Simulation summary

r2SCAN+rVV10 run on bare Ru(0001), bis(ethylcyclopentadienyl)ruthenium adsorbed on a full inhibitor layer of phenylphosphonic acid (bound by PhPO3H2 → PC6H6O3* + ½ H2; 1.9 per nm²), less one molecule per cell,, 1.57 nm² cell finished: shortest distance from the molecule's Ru to the surface's Ru = 2.48 Å, height of the precursor's Ru above the undisturbed layer's top heavy atom = -2.2 Å, net Bader charge of the adsorbed molecule = -0.17 e